Within MACE-MPA-0 (machine-learned potential), rhombohedral ferric oxide (No. 167) (-1% uniaxial strain parallel to [0001]) is found to have a strain energy per atom of 0.603 meV per atom and a uniaxial normal stress (compression negative) of -1.722 GPa.